Calculated properties

We ran LDA (VWN) on ZrAgZn2 in Fm-3m and found that its density of states within about 0.2 eV of the Fermi energy is 0.469 states/eV per atom and its mean Fermi speed is 4.921 10⁵ m/s. When the (101) surface of Nb5Ir4Rh in P4/mmm (5.6 Å film) is calculated with r²SCAN, the density of states within about 0.2 eV of the Fermi energy is 0.921 states/eV per atom. We ran r²SCAN on Ti5Ru4Rh in P4/mmm and found that its density of states within about 0.2 eV of the Fermi energy is 0.394 states/eV per atom. We ran GGA-PBEsol on the (110) surface of V3CoNi2 in P4/mmm (7.1 Å film) and found that its density of states within about 0.2 eV of the Fermi energy is 1.428 states/eV per atom. We ran HSE on the (010) WMoGeSi₃ surface in Cmcm (film 11.9 angstroms in thickness) and found that its density of states within about 0.2 eV of the Fermi energy is 0.189 states/eV per atom. We ran r2SCAN+rVV10 on the (101) Y₅NiAu₄ surface in P4/mmm (film 10.3 angstroms in thickness) and found that its density of states within about 0.2 eV of the Fermi energy is 0.618 states/eV per atom. When TiAgIn in C2/m is calculated with BEEF-vdW, the density of states within about 0.2 eV of the Fermi energy is 0.720 states/eV per atom, the spin polarisation in the vicinity of the Fermi level is -27.24 % and the highest spin magnetic moment among all atomic sites is 0.512 Bohr magnetons. We ran GGA-PBEsol on the (101) surface of CaAuBi2 in P4/nmm (12.6 Å film) and found that its density of states within about 0.2 eV of the Fermi energy is 0.454 states/eV per atom. When the (100) LaPtPdGa₂ surface in P4/nmm (film 8.6 angstroms in thickness) is calculated with r²SCAN, the density of states within about 0.2 eV of the Fermi energy is 0.639 states/eV per atom. We ran HSEsol on the (110) surface of Co2Ni3 in I4/mmm (5.2 Å film) (remark: doubtful: the run may have ended in a false, metastable or unconverged electronic or spin state) and found that its density of states within about 0.2 eV of the Fermi energy is 0.163 states/eV per atom, its spin polarisation in the vicinity of the Fermi level is 37.75 % and its highest spin magnetic moment among all atomic sites is 2.263 Bohr magnetons. We ran HSE on the (010) Ba₂AuN₂ surface in C2/c (film 6.4 angstroms in thickness) and found that its density of states within about 0.2 eV of the Fermi energy is 0.554 states/eV per atom. We ran HSE on the (100) Cu₈P surface in I4/mmm (film 3.8 angstroms in thickness) and found that its density of states within about 0.2 eV of the Fermi energy is 0.361 states/eV per atom. When the (112̄0) PdPt₂NiGe₂ surface in P3m1 (film 6.0 angstroms in thickness) is calculated with HISS, the density of states within about 0.2 eV of the Fermi energy is 0.443 states/eV per atom. We ran r²SCAN on the (10-10) surface of Fe4Co in P-3m1 (6.3 Å film) and found that its density of states within about 0.2 eV of the Fermi energy is 0.685 states/eV per atom, its spin polarisation in the vicinity of the Fermi level is -57.04 % and its highest spin magnetic moment among all atomic sites is 3.147 Bohr magnetons. When Sr₄S₃ in R3̄m is calculated with MS0, the density of states within about 0.2 eV of the Fermi energy is 0.149 states/eV per atom. When the (001) Pd₆Al₅ surface in Immm (film 6.4 angstroms in thickness) is calculated with v2-sregTM (remark: doubtful), the density of states within about 0.2 eV of the Fermi energy is 0.411 states/eV per atom.